According to r2SCAN meta-GGA, the (103) surface of Be2SeS in I-42d (ending in half a plane of Be over Se, from the bulk band edges) has an electron affinity of 3.22 eV.
According to HSE06 hybrid DFT, the N vacancy in tetragonal Ca₃BN₃ in P4/mmm (Wyckoff 1c, x = 0.5, y = 0.5, z = 0) (remark: further charges may be stable) has a (2+/+) charge transition level above the VBM of 0.84 eV, a (2+/+) charge transition level below the CBM of 0.49 eV, a (+/0) charge transition level above the VBM of 1.30 eV and a (+/0) charge transition level below the CBM of 0.02 eV.
According to r2SCAN meta-GGA, the h-zirconium ruthenium phosphide(112̄1) surface (2 P termination above 2 Zr) has an electron work function of 3.85 eV.
At the r2SCAN meta-GGA level, the orthorhombic BaCu₃InS₄(110) surface in Ama2 (3 S termination above CuS) shows an isotropic part of the surface stress tensor (positive for tension) of 1.0 N/m.
At the RPA+ on r2SCAN's orbitals level, B migration by the interstitial mechanism in HfO2 (monoclinic, charge +3) (remark: this method missed its lab check) shows an E_m along [0 0 1] of 0.54 eV.
According to r2SCAN meta-GGA, the cubic Y₄Ge₃(100) surface in I4̄3d (a half layer of Y termination above Ge and, on the other side, a half layer of Y termination above 2 Ge) has a mean specific surface energy of 1.27 J m-2 and an azimuthally averaged mean surface stress (tensile > 0) of 0.6 N/m.
At the r2SCAN meta-GGA level, the triclinic La₆CrGe₂S₁₄(001) surface in P1 (S termination above S and La, from the bulk band edges) shows an electron affinity of 3.86 eV.
According to r2SCAN with HSE06 band edges, the B vacancy in orthorhombic Sr₂BN₂F in Pnma has a zero-phonon transition energy for hole capture by the q = 0 defect of 2.45 eV, a reorganisation energy λ for hole capture by a centre of charge 0 of 0.90 eV, an average vibrational quantum for hole capture by a center of charge 0 of 55 meV, a lower bound on the Huang–Rhys factor S for hole capture in charge state 0 of 16.2, a crossing-point barrier for nonradiative multiphonon hole capture by the center in charge state 0 of 0.67 eV and an emission peak energy for radiative hole capture in charge state 0 of 1.56 eV.
At the r2SCAN with HSE06 band edges level, rhombohedral K₂Sn(NH₂)₆ in R3̄ (remark: only lower bounds) shows a p-type doping limit above the VBM of 2.27 eV and an n-type doping limit below the CBM of -0.34 eV.
According to r2SCAN with HSE06 band edges, the O vacancy in α-quartz-type gallium arsenate (Wyckoff 6c, x = 0.1, y = 0.7, z = 0.79) (remark: further charges may be stable) has an emission bandwidth at 300 K for electron capture by a center of charge +2 of 0.76 eV.
At the r2SCAN meta-GGA level, the tetragonal AgMg₂GaS₄(101) surface in I4̄2m (a half layer of Ag termination above S) shows a position of filled surface states above the valence band edge of 0.35 eV and an isotropic part of the surface stress tensor (positive for tension) of -0.2 N/m.
According to DD-RSH-CAM, N in an interstitial position in β-gallium(III) oxide in C2/m (remark: further charges may be stable) has a (3+/+) charge transition level above the VBM of 2.67 eV, a (3+/+) charge transition level below the CBM of 3.06 eV, a (+/0) charge transition level above the VBM of 3.25 eV, a (+/0) charge transition level below the CBM of 2.48 eV, a (0/3−) charge transition level above the VBM of 5.49 eV and a (0/3−) charge transition level below the CBM of 0.24 eV.